HSE06@PBE gives Mg₄SeTe₃ (P3m1) a computed band gap of 2.89 eV.